DFT results

| crystal | system | functional | remark | binding energy to the surface (negative if bound) [eV] |
|---|---|---|---|---|
| bare m-ZrO2(-111) with adsorbed BF3 | undissociated, 0.75 molecules/nm² | rev-vdW-DF2//r²SCAN+rVV10 | not checked against measurements | -2.10 |